Experimentally, Co2Ge (hexagonal, P63/mmc) has a density of 8.91 g/cm³. r2SCAN predicts that dicobalt germanide (Co2Ge) (Pnma) has a ρ_calc of 9.30 g cm⁻³, an E_compound − E_competing phases of 83 meV atom⁻¹, an energy of cohesion of 4.41 eV/atom and a Fermi-level density of states of 0.58 per eV per atom.